Simulation summary

Calculations on the reaction Si-O + H2O → Si-OH + H-O of one molecule with one Si-O bond in organosilicate glass (SiCOH) with one methyl group to three Si (modelled as Si30C10O55H30) (at one 1.64 Å bond picked for a low transition state, with the attacked Si bonded to 3 O and 1 C, and the leaving O to 2 Si at an angle of 124° to the bond, at the transition state) with r²SCAN+rVV10 (remark: the glass is a bond-switching model) yield an imaginary wavenumber ν̃‡ with the spectator glass atoms fixed of 792 cm-1, a distance of the departing oxygen atom from the attacked silicon atom of 1.95 Å, a distance between the attacked Si and the O of the molecule of 1.79 Å, an interatomic distance between the reacting molecule's O and the migrating H of 1.16 Å and an O···H distance (leaving atom to transferred atom) of 1.26 Å.

Calculations on WRh3 [P63/mmc] with RPBE + Boltzmann transport (remark: the same calculation in r2SCAN missed its lab check) yield a ρ$_{a}$(373 K), phonon-limited of 31.0 μΩ cm, a ρ$_{c}$(373 K), phonon-limited of 25.9 μΩ cm and a directionally averaged electron-phonon resistivity at 373 K of 29.1 μΩ cm.